Computed values

DFT-r2SCAN run on Ca2Pt4GeAs3 (space group P-4m2, tetragonal) finished: 4s orbital population per As atom (occupied states) = 1.7, occupied As 4s band center relative to the Fermi level = -11.94 eV, 4p orbital population per As atom (occupied states) = 3.7, occupied As 4p band center relative to the Fermi level = -4.54 eV
DFT-r2SCAN run on SrLa4In5 (space group P4/mmm, tetragonal) finished: 5d orbital population per La atom (occupied states) = 2.2, occupied La 5d band center relative to the Fermi level = -1.84 eV, 4f orbital population per La atom (occupied states) = 0.1, occupied La 4f band center relative to the Fermi level = -1.02 eV, 5s orbital population per In atom (occupied states) = 1.3, occupied In 5s band center relative to the Fermi level = -5.37 eV
r2SCAN+U run on Pb7Fe7F34 (space group P-1, triclinic) finished: 6s orbital population per Pb atom (occupied states) = 1.9, centroid of the occupied Pb 6s PDOS (E_VBM = 0) = -6.57 eV, 6p orbital population per Pb atom (occupied states) = 0.6, centroid of the occupied Pb 6p PDOS (E_VBM = 0) = -5.62 eV, 3d orbital population per Fe atom (occupied states) = 5.6, centroid of the occupied Fe 3d PDOS (E_VBM = 0) = -7.19 eV
DFT-r2SCAN run on LaMgNiZn2 (space group Imm2, orthorhombic) finished: 5d orbital population per La atom (occupied states) = 2.7, occupied La 5d band center relative to the Fermi level = -2.09 eV, 4f orbital population per La atom (occupied states) = 0.2, occupied La 4f band center relative to the Fermi level = -1.34 eV, 3d orbital population per Ni atom (occupied states) = 9.0, occupied Ni 3d band center relative to the Fermi level = -1.71 eV
DFT-r2SCAN run on K3Hg(NO2)4(NO3) (space group Pnma, orthorhombic) finished: 3p orbital population per K atom (occupied states) = 6.0, centroid of the occupied K 3p PDOS (E_VBM = 0) = -12.11 eV, 5d orbital population per Hg atom (occupied states) = 10, centroid of the occupied Hg 5d PDOS (E_VBM = 0) = -4.87 eV, 2p orbital population per N atom (occupied states) = 2.3, centroid of the occupied N 2p PDOS (E_VBM = 0) = -6.53 eV
DFT-r2SCAN run on Ni6AlSb (space group P4/mmm, tetragonal) finished: 5p orbital population per Sb atom (occupied states) = 3.5, occupied Sb 5p band center relative to the Fermi level = -5.50 eV
r2SCAN+rVV10 run on RbLiMnTe2 (space group I-4m2) finished: 5p orbital population per Te atom (occupied states) = 5.1, centroid of the occupied Te 5p PDOS (E_VBM = 0) = -1.85 eV
r2SCAN+U run on Mn2Fe3Ti(PO4)6 (space group P1, triclinic) finished: 3d orbital population per Mn atom (occupied states) = 5.0, centroid of the occupied Mn 3d PDOS (E_VBM = 0) = -3.06 eV, 3d orbital population per Fe atom (occupied states) = 5.6, centroid of the occupied Fe 3d PDOS (E_VBM = 0) = -6.18 eV, 3d orbital population per Ti atom (occupied states) = 1.9, centroid of the occupied Ti 3d PDOS (E_VBM = 0) = -4.66 eV
DFT-r2SCAN run on Nb2Ni3B2 (space group Cmmm) finished: 4d orbital population per Nb atom (occupied states) = 4.2, occupied Nb 4d band center relative to the Fermi level = -3.50 eV, 3d orbital population per Ni atom (occupied states) = 8.8, occupied Ni 3d band center relative to the Fermi level = -1.94 eV, 2p orbital population per B atom (occupied states) = 2.5, occupied B 2p band center relative to the Fermi level = -4.80 eV
DFT-r2SCAN run on LaMg16Al12 (space group I-43m) finished: 5d orbital population per La atom (occupied states) = 2.9, occupied La 5d band center relative to the Fermi level = -2.60 eV, 4f orbital population per La atom (occupied states) = 0.2, occupied La 4f band center relative to the Fermi level = -1.49 eV, 3p orbital population per Al atom (occupied states) = 2.9, occupied Al 3p band center relative to the Fermi level = -3.13 eV
DFT-r2SCAN run on Ca3Ru2Ge7 (space group Cmmm, orthorhombic) finished: 4d orbital population per Ru atom (occupied states) = 7.6, occupied Ru 4d band center relative to the Fermi level = -2.57 eV, 4s orbital population per Ge atom (occupied states) = 1.5, occupied Ge 4s band center relative to the Fermi level = -8.54 eV, 4p orbital population per Ge atom (occupied states) = 2.9, occupied Ge 4p band center relative to the Fermi level = -3.00 eV
DFT-r2SCAN run on LaScSe2 (space group R3m, rhombohedral) finished: 5d orbital population per La atom (occupied states) = 2.2, 4f orbital population per La atom (occupied states) = 0.2, occupied La 4f band center relative to the Fermi level = -2.68 eV, 3d orbital population per Sc atom (occupied states) = 1.8, occupied Sc 3d band center relative to the Fermi level = -3.31 eV, 4p orbital population per Se atom (occupied states) = 4.6
r2SCAN+rVV10 run on C28H26Cl6N4Pt (space group P-1, triclinic) finished: 2p orbital population per C atom (occupied states) = 2.8, centroid of the occupied C 2p PDOS (E_VBM = 0) = -4.81 eV, 3p orbital population per Cl atom (occupied states) = 5.4, centroid of the occupied Cl 3p PDOS (E_VBM = 0) = -1.57 eV
DFT-r2SCAN run on PtTl2 (space group I4/mcm, tetragonal) finished: 5d orbital population per Pt atom (occupied states) = 9.0, occupied Pt 5d band center relative to the Fermi level = -3.00 eV, 6s orbital population per Tl atom (occupied states) = 1.4, occupied Tl 6s band center relative to the Fermi level = -6.15 eV, 6p orbital population per Tl atom (occupied states) = 1.6, occupied Tl 6p band center relative to the Fermi level = -3.99 eV
DFT-r2SCAN run on GaTaO4 (space group C2/m, monoclinic) finished: 2p orbital population per O atom (occupied states) = 4.9, centroid of the occupied O 2p PDOS (E_VBM = 0) = -2.36 eV
r2SCAN+rVV10 run on Y6VBi2 (space group P-62m) finished: 4d orbital population per Y atom (occupied states) = 2.1, occupied Y 4d band center relative to the Fermi level = -1.44 eV, 3d orbital population per V atom (occupied states) = 3.8, occupied V 3d band center relative to the Fermi level = -1.12 eV, 6s orbital population per Bi atom (occupied states) = 1.6, occupied Bi 6s band center relative to the Fermi level = -11.35 eV